Compound & System & Theory & Remark & Result \\
\hline
pristine Co(0001) & reaction Ru(dmbd)(CO)3 → Ru(dmbd)(CO)2* + CO* (Ru(dmbd)(CO)3 = tricarbonyl(2,3-dimethylbutadiene)ruthenium), slab cell with a surface area of 0.84 nm² & optB88-vdW//r2SCAN+rVV10 & not checked against measurements & ΔE_rxn (separated reactants → adsorbed products, surface annealed) -3.08 eV \\
organosilicate glass (SiCOH) with two methyl groups to three Si (modelled as Si27C18O45H54) & one N2 molecule, at one cell's lowest site, centred 2.72 Å from the nearest atom of the undisturbed glass, closest contact N to H 2.64 Å, at rest & r2SCAN+rVV10 & the glass is a bond-switching model & maximum guest harmonic frequency in the frozen-host approximation 2490 1/cm; 2nd highest harmonic frequency from the guest-only partial Hessian 130 1/cm; ω_harm of the guest (3rd highest mode, fixed host) 110 1/cm; guest harm. vib. freq. (4th highest, glass fixed) 100 1/cm; guest harm. vib. freq. (5th highest, glass fixed) 80 1/cm; guest harm. vib. freq. (6th highest, glass fixed) 70 1/cm \\